{"compound": "PtNi3S6", "space_group": "R3", "method": "PBEsol", "density of states within about 0.2 eV of the Fermi level [states/eV per atom]": 0.545, "shear modulus (Hill average) [GPa]": 46.39, "Young's modulus (Hill average) [GPa]": 125.2, "elastic constant C11 [GPa]": 215.3, "elastic constant C12 [GPa]": 107.2, "elastic constant C13 [GPa]": 111.2}
{"compound": "In2AlNSb2", "space_group": "I-4m2", "method": "r2SCAN", "density [g/cm³]": 5.538, "mean distance to the nearest neighbour [Å]": 2.468, "lattice constant a [Å]": 4.184, "lattice constant c [Å]": 17.61, "mean distance from the N site to its 4 nearest neighbours [Å]": 2.313}
{"compound": "LaInRb2I6", "space_group": "R3, #146", "system": "under 1 GPa pressure", "method": "LDA", "remark": "without LO-TO splitting", "highest zone-center phonon [cm⁻¹]": 144}
{"compound": "NiSrSeO6", "space_group": "P312, #149", "system": "under 2 GPa pressure", "method": "LDA", "remark": "doubtful", "mean electronic relative permittivity": 5.804, "long-wavelength refractive index (mean over directions)": 2.409}
{"compound": "ZnHgTe2", "space_group": "Pmn21", "system": "at 1 GPa", "method": "HSE06", "computed smallest direct gap [eV]": 0.939}
{"compound": "Ti5S4", "space_group": "I4/m", "method": "vdW-DF3-opt1", "density of states within about 0.2 eV of the Fermi level [states/eV per atom]": 0.772}
{"compound": "PdPtLa2", "space_group": "Fm-3m, #225", "method": "r2SCAN", "density [g/cm³]": 9.821, "mean distance to the nearest neighbour [Å]": 3.168, "lattice constant a [Å]": 7.317, "mean distance from the La site to its 8 nearest neighbours [Å]": 3.168}
{"compound": "Al4CdSb4Te", "space_group": "R3m, #160", "method": "optB86b-vdW", "remark": "doubtful: it includes the strain energy of another functional's geometry", "formation energy [eV per atom]": -0.19}
{"compound": "K2CaZrS4", "space_group": "P2/m", "method": "HSE06", "volume [Å³ per atom]": 24.9}
{"compound": "ordered CuGa0.5Al0.5TeSe", "space_group": "C2, #5", "method": "PBEsol", "lowest optical phonon at the zone centre (negative if imaginary) [cm⁻¹]": 56.93}
{"compound": "alpha-lanthanum disulfide", "method": "r2SCAN", "mean distance from the S site to its first shell of neighbours [Å]": 2.853}
{"compound": "CuRuHfSi2", "space_group": "I-4m2, #119", "system": "(001) in-plane biaxial strain of +2.25%", "method": "HISS", "lowest optical phonon at the zone centre (negative if imaginary) [cm⁻¹]": 112.6}
{"compound": "Ni3CoTa2", "space_group": "R-3m, #166", "method": "HSE06", "remark": "without LO-TO splitting", "highest zone-center phonon [cm⁻¹]": 410}
{"compound": "LuHfB4", "space_group": "Pmmm, #47", "method": "r2SCAN", "elastic Debye temperature [K]": 683.3}
{"compound": "InBi3S6", "space_group": "R3m, #160", "system": "(0001) biaxial strain, ε_∥ = +4.5%, ε_⊥ = 0", "method": "HSE06+D3(BJ)", "computed smallest direct gap [eV]": 1.238, "energy relative to the unstrained cell [meV/atom]": 39.55, "mean in-plane stress, positive in tension [GPa]": 5.382}
{"compound": "ordered Ba0.25Sr0.5Ca0.25S", "space_group": "P2/m, #10", "method": "HSE06", "computed band gap [eV]": 3.29}